hydrogenated amorphous silicon carbide (SiC:H) with 42% H (modelled as Si40C44H60), reaction Si-CH3 + HBr → Si-Br + CH4 of one molecule with one Si-CH3 bond, at one 1.89 Å bond picked as typical, with the attacked Si bonded to 3 C and 1 Si, and the leaving C to 3 H and 1 Si at angles of 107°, 107° and 119° to the bond, at the transition state by r²SCAN+rVV10 (remark: the glass is a bond-switching model; the highest of 2 saddles) → interatomic distance from the attacked Si center to the leaving-group C 2.43 Å, separation between the Si under attack and the incoming molecule's Br 3.38 Å, separation between the incoming molecule's Br and the transferred H 2.47 Å, C···H distance (leaving atom to transferred atom) 1.12 Å